Calculated properties

## WMoS4, sheet, on the lattice of WMoSe4
DFT (r2SCAN) results
ionization energy: 5.74 eV

## ordered Zr0.75Ti0.25S2, isolated sheet, at the lattice parameters of HfZr3S8
DFT (PBE) results
ionization energy: 6.42 eV

## InS, sheet, on the lattice of InSe
DFT (PBE) results
ionization energy: 6.13 eV

## PbBr2, isolated sheet, under an in-plane biaxial strain of +4.8%
BLYP results
ionization energy: 6.70 eV

## Bi2Te2S, sheet
DFT (r2SCAN) results
ionization energy: 5.72 eV

## ScGe2SbS5, isolated sheet, under an in-plane biaxial strain of +2%
RPBE results
remark: doubtful
ionization energy: 6.44 eV

## SnS2, isolated sheet
DFT (r2SCAN) results
ionization energy: 6.69 eV

## WS2, isolated sheet
DFT (PBE) results
ionization energy: 5.71 eV

## BiAs3Se2Te4, isolated sheet
DFT (PBE) results
remark: doubtful
ionization energy: 5.02 eV

## PbO, isolated sheet, at the lattice parameters of SnO
HSE03 results
ionization energy: 5.48 eV

## Ge2SeTe, sheet, -2% uniaxial strain in its plane, at right angles to a shortest lattice vector
rev-vdW-DF2 results
ionization energy: 4.49 eV

## HfNBr, sheet
DFT (r2SCAN) results
ionization energy: 6.46 eV

## BiSb3S6, sheet
DFT (PBE) results
remark: doubtful
ionization energy: 5.42 eV

## TiSSe, isolated sheet, at the lattice parameters of SnSSe
DFT (PBE) results
remark: doubtful
ionization energy: 5.71 eV

## HfSn2S4Se2, sheet, +2.4% biaxial strain in its plane
DFT (PBEsol) results
remark: doubtful
ionization energy: 6.57 eV

## ordered W0.5Mo0.5Se2, isolated sheet, uniaxial ΔL/L0 = +2.4% along the in-plane direction orthogonal to a shortest lattice vector
LAK results
ionization energy: 5.39 eV